First-principles data

Cu2O(100) with a bridging OH density of 5.6 nm⁻², as a model of the native oxide on Cu, reaction O-H* + MoOF4 → O-MoOF3* + HF, slab cell with a surface area of 1.43 nm² | optB88-vdW//r2SCAN+rVV10 (remark: r2SCAN+rVV10 missed its lab check on barriers; a lower path may exist; an electron probably moves on adsorption) | activation barrier from the adsorbed state: 0.77 eV
(2×1)-reconstructed Si(100) carrying one F on every dimer atom, etch step F2(g) → F (on a further Si) + F (on its neighbour Si and a further Si), with the surface's Si-Si parted (the first reaction of F2 near the Ge-Si back bond of (*Si)2GeF2; once the site has reacted with 1 F2; Ge in place of the reacting Si atom), A = 1.18 nm² per surface cell | transition-state theory on r2SCAN+rVV10 (remark: this method missed its lab check on barriers; another bond may react more easily; the saddle may be that of another motion) | log10 of the rate of passing over the activation barrier in s⁻¹ per available site, gas reactant at 1 Torr, 250 °C: 4.6 | log10 of the rate of passing over the activation barrier in s⁻¹ per available site, gas reactant at 1 Torr, 600 °C: 4.3
Er-doped wurtzite GaN with Er on 25% of cation sites, zero stress, one Ga36Er12N48 special quasirandom structure (SQS), single-domain | PBEsol (remark: not checked against measurements) | elastic tensor component C11: 255 GPa | elastic tensor component C12: 127 GPa | elastic tensor component C13: 113 GPa | elastic tensor component C33: 239 GPa | elastic tensor component C44: 68 GPa
bare (-111) surface of monoclinic ZrO2, surface Zr atom (bonded to 6 O, and to Cl of the adsorbate; 1.4 Å below the adsorbate-free surface's top heavy atom; one of 4 alike) beside the adsorbed product of the step HfCl3* → HfCl2* + Cl* (earlier: HfCl4 dissociates at its bond to Cl), coverage = 0.75/nm2 | r2SCAN ΔSCF on r2SCAN+rVV10 geometries (remark: its lab check passed, but had no case like this; its calibration, in a metal, may not carry over; the product may have lower forms; less sure for a transition metal in a compound) | BE(Zr 3d5/2) relative to E_vac of the surface prior to adsorption (single-line experimental calibration): 186.91 eV
amorphous TiO2 with 4.1 OH per 100 Å² of surface, reaction HfCpCl3 → Hf(C5H5)Cl2* + Cl* (HfCpCl3 = trichloro(cyclopentadienyl)hafnium), slab cell with a surface area of 1.46 nm² | rev-vdW-DF2//r2SCAN+rVV10 (remark: not checked against measurements; one patch of a glass that a learned potential made; the product is barely a minimum) | E(adsorbed products) − E(separated reactants): -1.12 eV
TiO2 in its rutile form, (001) layer locked in plane to the SnO2 lattice, I-4 space group, parent rutile cell with b ≥ a | PBEsol on r2SCAN+rVV10 geometries (remark: this method missed its lab check) | high-frequency dielectric constant along a: 6.42 | optical dielectric constant along the b axis: 6.42 | optical dielectric constant along the c axis: 8.38
clean tungsten (110) surface, tetrakis(dimethylamido)molybdenum adsorbed on a full inhibitor layer of acetylacetone (enol) (bound by Hacac → C5H7O2* + ½ H2; 2.7 per nm²), less one molecule per cell,, slab cell with a surface area of 1.48 nm² | rev-vdW-DF2//r2SCAN+rVV10 (remark: not checked against measurements; it binds more strongly between the inhibitors; its electronic state is in doubt) | adsorption energy of the intact molecule, negative when bound: -1.00 eV
reaction HCOOH* → HCO* + OH* on Ru(0001) precovered with 1.3 (EtCp) per nm², lateral cell area: 1.59 nm² | rev-vdW-DF2 (remark: this method missed its lab check on clean surfaces' barriers; the clean surface's cell may differ in width) | difference in gas-referenced transition-state energy between the covered and clean surfaces (covered − clean): 0.01 eV